DFT results

compound & case & method & remark & NQCC C_Q for ¹⁷O [MHz] \\
\hline
low-density a-InGaZnO$_{4}$ model with ρ = 5.53 g·cm⁻³ & O atom (bonded to 2 In, 1 Ga and 1 Zn; 3.40 Å from the defect) at interstitial H (charge +1; as a hydroxyl; nearest metals Ga at 2.3 Å, In at 2.8 Å, In at 2.9 Å, In at 3.2 Å and In at 3.3 Å) & HSE06 on r2SCAN geometries & such values missed their lab check; a learned potential made the glass & 4.05 \\